Computed values

S-doped Σ5 (310)[001] symmetric tilt grain boundary of bcc Mo, areal solute density 1/0.78 nm⁻²
functional: RPBE
remark: the same calculation in r2SCAN missed its lab check
impurity segregation energy from substitutional solution in bulk molybdenum, energetically most favourable site (negative if bound): -2.01 eV